{"compound": "Al2Si2O7", "space_group": "C2/c", "method": "DFT-r2SCAN", "bulk modulus K [GPa]": 146}
{"compound": "NbAu", "space_group": "Pmmn", "method": "DFT-r2SCAN", "bulk modulus K [GPa]": 190}
{"compound": "Cr3Sc2Si4", "space_group": "P41212", "method": "DFT-r2SCAN", "bulk modulus K [GPa]": 109}
{"compound": "ReMoV2", "space_group": "Fm-3m", "method": "DFT-r2SCAN", "bulk modulus K [GPa]": 273}
{"compound": "sodium metaborate (NaBO2)", "space_group": "R-3c", "method": "DFT-r2SCAN", "bulk modulus K [GPa]": 54}
{"compound": "NiB4", "space_group": "R-3m", "method": "DFT-r2SCAN", "bulk modulus K [GPa]": 258}
{"compound": "RuCo3Lu2", "space_group": "P63/mmc", "method": "DFT-r2SCAN", "bulk modulus K [GPa]": 141}
{"compound": "AlAgGeSe4", "space_group": "I-4", "method": "DFT-r2SCAN", "bulk modulus K [GPa]": 36}
{"compound": "Th3As2N2", "space_group": "C2/m", "method": "DFT-r2SCAN", "bulk modulus K [GPa]": 100}
{"compound": "In2Pt3Pr", "space_group": "Pnma", "method": "DFT-r2SCAN", "bulk modulus K [GPa]": 125}
{"compound": "CuRhLa2", "space_group": "P21/m", "method": "DFT-r2SCAN", "bulk modulus K [GPa]": 62}
{"compound": "Th5AsP4", "space_group": "Immm", "method": "DFT-r2SCAN", "bulk modulus K [GPa]": 114}
{"compound": "Ga8O18B4", "space_group": "Cm", "method": "DFT-r2SCAN", "bulk modulus K [GPa]": 145}
{"compound": "Al3Fe3Mn2", "space_group": "Cm", "method": "DFT-r2SCAN", "bulk modulus K [GPa]": 118}
{"compound": "Ru2Ba2O7", "space_group": "Ima2", "method": "DFT-r2SCAN", "bulk modulus K [GPa]": 139}
{"compound": "potassium cuprate(III) (KCuO2)", "space_group": "Cmcm", "method": "r2SCAN+U", "bulk modulus K [GPa]": 41}
{"compound": "Ge3Te4", "space_group": "R-3m", "method": "r2SCAN+rVV10", "bulk modulus K [GPa]": 38}
{"compound": "alpha-MnTe", "space_group": "P63/mmc", "experiment": "bulk modulus 54 GPa", "method": "DFT-r2SCAN", "bulk modulus K [GPa]": 54}
{"compound": "Li3MnSbO6", "space_group": "C2", "method": "r2SCAN+U", "bulk modulus K [GPa]": 99}
{"compound": "In3O4", "space_group": "Fd-3m", "method": "DFT-r2SCAN", "bulk modulus K [GPa]": 142}
{"compound": "NaCl-type zirconium monoarsenide", "method": "DFT-r2SCAN", "bulk modulus K [GPa]": 126}
{"compound": "Cu5S4", "space_group": "I-42m", "method": "DFT-r2SCAN", "bulk modulus K [GPa]": 90}
{"compound": "Ni2ZnO4", "space_group": "I41/a", "method": "r2SCAN+U", "bulk modulus K [GPa]": 190}
{"compound": "Co2CaGe2", "space_group": "I4/mmm", "method": "DFT-r2SCAN", "bulk modulus K [GPa]": 85}